HSE06 ΔSCF on r2SCAN geometries run on amorphous Ga-Zn oxide (Ga:Zn = 5:1), Ga atom (with a share of the trapped electrons; neighbours O at 1.85, 1.97 and 2.01 Å; nearest metal Ga at 2.51 Å; 1.44 Å from the defect) at an O vacancy (charge 0; the missing O was bonded to 3 Ga; nearest metals Ga at 1.3 Å, Ga at 1.4 Å, Ga at 3.0 Å, Ga at 3.2 Å and Ga at 3.5 Å) (remark: not checked against measurements; a learned potential made the glass; includes a lasting rearrangement of the glass) finished: Ga 2p BE shift vs. mean Ga BE of the defect-free film = -0.07 eV